Simulation summary

Q: What does LAK give for cubic MnAl12 in No. 204 ((001) in-plane biaxial strain of +1.5%, no out-of-plane cell relaxation)?
A: The density of states N(E) averaged over approximately EF ± 0.4 eV is 0.271 states/eV per atom.

Q: What does r²SCAN+rVV10 give for rhombohedral Sn5SiC4 in No. 160 (under 8 GPa)?
A: The a-axis length is 3.055 Å, the c is 58.27 Å, the ρ is 7.085 g/cm³, the average nearest-neighbour interatomic distance is 2.159 Å, the shortest C–neighbor distance in the first coordination shell is 1.495 Å and the longest C bond length in the first coordination shell is 1.857 Å.

Q: What does DFT-PBEsol give for monoclinic AgAlSe2O8 in No. 12 (under 4 GPa)?
A: The conduction-band effective mass is 0.45 m0.

Q: What does GFN1-xTB (tight binding) give for cubic RuCu7 in No. 225?
A: The minimum optical phonon frequency ω_min at the Γ point (imaginary modes negative) is 69.11 1/cm.

Q: What does MACE-MPA-0 (machine-learned potential) give for tetragonal Ag2AlGaS4 in No. 121 (remark: without LO-TO splitting)?
A: The highest Γ-point phonon frequency is 409 1/cm.

Q: What does hybrid DFT (HSE06) give for monoclinic In2Sc3GaN6 in No. 6?
A: The avg. NN distance at the In site (6 neighbors) is 2.301 Å.

Task: estimate the DFT (LDA) result for I-copper tungsten sulfide.
Answer: modulus of rigidity (Hill average) 23.68 GPa, VRH Young's modulus 58.29 GPa, elastic stiffness constant C11 133.9 GPa, elastic stiffness constant C12 15.28 GPa and elastic stiffness constant C13 17.53 GPa

Task: estimate the HSE06+D3(BJ) result for orthorhombic C12H14Ru in No. 19 (under 3 GPa).
Answer: calculated electronic band gap 4.08 eV

Q: What does DFT-PBEsol give for cubic Zn3PbTe4 in No. 215 (remark: without LO-TO splitting)?
A: The highest Γ-point phonon frequency is 167 1/cm.

Q: What does DFT-PBEsol give for tetragonal TiRh5Ni2 in No. 139?
A: The E_f is -0.28 eV atom⁻¹.

Q: What does PBEsol+D3(BJ) give for monoclinic SbSe2 in No. 12 ((001) plane strained biaxially by +2%) (remark: doubtful)?
A: The mh* (harmonic average over directions) is 0.148 m0.

Task: estimate the HSE12 result for orthorhombic Sc2PSe in No. 59 ((001) plane strained biaxially by +0.75%).
Answer: atomic volume 19.6 Å^3/atom

Experimentally, Bi (phase not stated) has a band gap of 0.8 eV (monolayer, planar honeycomb bonded to SiC(0001), topologically nontrivial gap).
Q: What does HSE12s give for tetragonal bismuth in No. 139?
A: The calculated electronic band gap is 0.00 eV.

Task: estimate the PBEsol+DMFT result for MoNi3 in Pm-3n.
Answer: largest local d moment surviving at long times in the paramagnet 0.092 Bohr magnetons, maximum short-time (τ = 0) d-shell moment 1.797 Bohr magnetons and quasiparticle mass renormalization 1.256

Q: What does r²SCAN+rVV10 give for monoclinic Mn4P3 in No. 12?
A: The net spin moment is 1.60 μ_B/atom.

Q: What does HSE06+D3(BJ) give for monoclinic C8H6O2 in No. 14?
A: The minimum optical phonon frequency ω_min at the Γ point (imaginary modes negative) is 40.89 1/cm.

Q: What does HSE06+D3(BJ) give for monoclinic C6H6BrN in No. 11 (under 1.5 GPa)?
A: The calculated electronic band gap is 4.72 eV.

Q: What does DFT-PBEsol give for orthorhombic MnFe2Ge3 in No. 65 (remark: without LO-TO splitting)?
A: The highest Γ-point phonon frequency is 336 1/cm.

Task: estimate the TM result for trigonal Ru7RhNi2 in No. 156 (remark: doubtful: it includes the strain energy of another functional's geometry).
Answer: E_f 0.07 eV atom⁻¹

Task: estimate the DFT (r2SCAN) result for tetragonal Rb5RhSeO2 in No. 123.
Answer: E_f -1.15 eV atom⁻¹

Task: estimate the DFT (r2SCAN) result for trigonal Co2BiCu2In in No. 156 (remark: doubtful: it includes the strain energy of another functional's geometry).
Answer: E_f 0.38 eV atom⁻¹

Task: estimate the hybrid DFT (HSE06) result for rhombohedral Y3Au2Al7 in No. 166.
Answer: calculated electronic band gap 0.00 eV

Q: What does PBEsol+DMFT give for orthorhombic Co2Ni2AlSn in No. 26?
A: The largest local d moment surviving at long times in the paramagnet is 0.591 Bohr magnetons, the maximum short-time (τ = 0) d-shell moment is 1.480 Bohr magnetons and the quasiparticle mass renormalization is 1.928.

Q: What does MS1 give for MoCr4Al in F-43m (+1.5% uniaxial strain along [110])?
A: The atomic volume is 12.6 Å^3/atom.

Task: estimate the DFT-PBEsol result for MnCo2InN in P4/mmm.
Answer: local orbital moment on the most magnetic species 0.021 Bohr magnetons, polycrystalline Poisson's ratio ν (Hill average) 0.293, longitudinal acoustic velocity (polycrystalline average) 5.287 km/s, vt (polycrystal) 2.862 km/s and ΘD (elastic) 425.3 K

Q: What does DFT-PBEsol give for tetragonal ZrGaSn2 in No. 139?
A: The density of states N(E) averaged over approximately EF ± 0.2 eV is 0.649 states/eV per atom and the mean carrier speed at the Fermi energy is 4.533 10⁵ m/s.

Task: estimate the SevenNet-0 (machine-learned potential) result for tetragonal ZrTa2Al4 in No. 139 (remark: without LO-TO splitting).
Answer: highest Γ-point phonon frequency 357 1/cm

Task: estimate the WC result for tetragonal ZrTiMoN3 in No. 107 (remark: doubtful: it includes the strain energy of another functional's geometry).
Answer: E_f -1.36 eV atom⁻¹

Q: What does DFT (LDA) give for tetragonal RuPt3 in No. 129?
A: The calculated electronic band gap is 0.00 eV.

Task: estimate the hybrid DFT (HSE06) result for orthorhombic RbTlAu2I4 in No. 23.
Answer: calculated electronic band gap 3.77 eV

Q: What does SevenNet-0 (machine-learned potential) give for orthorhombic Mo3C2 in No. 63?
A: The atomic volume is 11.5 Å^3/atom.

Q: What does DFT-PBEsol give for rhombohedral Al3B2Sb3As2 in No. 160?
A: The E_f is 0.19 eV atom⁻¹.